| Crystal | Symmetry | Functional | Result |
|---|---|---|---|
| Al₂LiNaTe₄ | Pc | r2SCAN | heat of formation -0.8 eV per atom |
| HgSc2HfS6 | C2/m | r2SCAN | total magnetic moment per atom 0.0 μB/atom |